Computed values

tetragonal Sc-Pd-Ag compound Sc$_{3}$PdAg$_{2}$ (space group P4/mmm), (101) slab, 9.5 Å film
functional: DFT-HSE06
electron work function: 3.43 eV

L10 HgPt, (110) slab, 12.6 Å film
functional: DFT-r2SCAN
electron work function: 4.72 eV

tetragonal Y-Sc-Ag compound Y$_{3}$ScAg$_{2}$ (space group P4/mmm), (101) slab, 17.0 Å film
functional: DFT-r2SCAN
electron work function: 3.41 eV

orthorhombic Fe$_{2}$NiTe$_{2}$ (iron nickel telluride) (space group Ibam), 2D slab, 1 layer
functional: r²SCAN+rVV10
electron work function: 4.33 eV

monoclinic SnHf$_{4}$Se$_{9}$Te (space group Cm), 2D slab, 1 layer
functional: DFT (LDA)
remark: doubtful
electron work function: 5.55 eV

cubic Mn-Fe-Ga compound Mn$_{2}$FeGa (space group Fm$\bar{3}$m), (110) slab, 4.1 Å film
functional: HSE12
remark: doubtful
electron work function: 4.47 eV

Zr$_{3}$Ta$_{2}$C$_{5}$ (zirconium tantalum carbide), (100) thin film, about 14 Å thick ({211} on the underlying cubic axes), with Mo for the outermost Ta
functional: DFT (LDA)
electron work function: 4.98 eV

rhombohedral Pt-Ag compound Pt$_{2}$Ag$_{3}$ (space group R$\bar{3}$m), (10$\bar{1}$1) slab, 4.8 Å film
functional: MS-PBEl
electron work function: 4.88 eV

rhombohedral YInSe$_{3}$ (yttrium indium selenide) (space group R3m), 2D slab, 3 layers
functional: rev-vdW-DF2
remark: doubtful
electron work function: 4.06 eV

Ti$_{6}$Bi$_{2}$N (titanium bismuth nitride), (0001) thin film, about 14 Å thick (on the ordered crystal's own axes), with As for the outermost Bi
functional: DFT-r2SCAN
remark: doubtful
electron work function: 3.94 eV

Ir-Co compound Ir$_{3}$Co, (100) thin film, about 8 Å thick
functional: DFT-PBEsol
electron work function: 5.42 eV

hexagonal V$_{4}$InGaC$_{2}$ (vanadium indium gallium carbide) (space group P$\bar{6}$m2), (11$\bar{2}$0) slab, 4.4 Å film
functional: DFT-r2SCAN
electron work function: 4.21 eV

tetragonal Ba-Mg-Ag-Zn compound BaMg$_{2}$AgZn (space group I4mm), (100) slab, 6.8 Å film
functional: rev-vdW-DF2
electron work function: 3.28 eV

monoclinic Y$_{3}$Au$_{2}$Ge$_{4}$ (yttrium gold germanide) (space group C2/m), (010) slab, 6.6 Å film
functional: DFT-r2SCAN
electron work function: 4.02 eV

tetragonal Hf-Ga-Al compound HfGaAl (space group P4/nmm), (001) slab, 20.9 Å film
functional: DFT-PBEsol
electron work function: 4.26 eV

monoclinic TiHfSe$_{2}$Te$_{2}$ (space group Cm), 2D slab, 2 layers
functional: rVV10
electron work function: 5.13 eV

tetragonal Hf-V-Pt compound Hf$_{2}$VPt (space group P4/mmm), (110) slab, 4.6 Å film
functional: vdW-DF2
electron work function: 4.22 eV

SrPdMnGe2 (space group I-4m2), (100) surface, 4.3 Å film
functional: DFT-r2SCAN
electron work function: 3.38 eV

tetragonal Ta-W-Ru compound Ta$_{3}$W$_{2}$Ru (space group P4/mmm), (110) slab, 9.0 Å film
functional: r²SCAN+SOC
electron work function: 4.72 eV

orthorhombic Y-Sc-Pd compound YScPd (space group Pnma), (001) slab, 12.5 Å film
functional: DFT-HSE06
electron work function: 2.79 eV

TiCo2Al2 (space group I4mm), (110) surface, 11.9 Å film
functional: SOGGA
electron work function: 4.49 eV

La3IrPt2 (space group C2/m), (100) surface, 6.9 Å film
functional: DFT-r2SCAN
electron work function: 3.23 eV

ZrTi6Ge4 (space group R-3m), (0001) surface, 21.1 Å film
functional: DFT-PBEsol
electron work function: 4.73 eV

ScTi2Ru3 (space group P4/mmm), (101) surface, 11.7 Å film
functional: mBEEF
electron work function: 3.67 eV

tetragonal Sr-Mg-Pd-Ga compound SrMgPd$_{2}$Ga (space group I$\bar{4}$m2), (100) slab, 6.3 Å film
functional: DFT (LDA)
electron work function: 3.85 eV

monoclinic RuAsTe (space group P2$_{1}$/c), (001) slab, 11.7 Å film
functional: optB88-vdW
remark: doubtful
electron work function: 4.82 eV

HfRhAs (space group Pnma), (001) surface, 11.3 Å film
functional: MGGAC
electron work function: 4.07 eV

tetragonal Nb-Ni compound Nb$_{3}$Ni$_{2}$ (space group I4/mmm), (110) slab, 9.0 Å film
functional: DFT-r2SCAN
electron work function: 4.35 eV

MgScNi (space group P4/mmm), (110) surface, 9.0 Å film
functional: DFT-PBEsol
electron work function: 3.66 eV

Y-Pd-Sn compound YPd$_{2}$Sn, (110) thin film, about 7 Å thick, with Ni for the outermost Pd
functional: DFT-PBEsol
electron work function: 3.54 eV

hexagonal Ti$_{4}$RuAlN$_{2}$ (titanium ruthenium aluminum nitride) (space group P$\bar{6}$m2), (11$\bar{2}$0) slab, 4.4 Å film
functional: DFT-HSE06
electron work function: 3.64 eV

cubic tellurium (space group Pm$\bar{3}$m), (001) slab, 13.0 Å film
functional: r²SCAN+SOC
remark: doubtful
electron work function: 4.84 eV
observed: Te (phase not stated): work function = 4.95 eV (listed as electronic, not thermal, work function)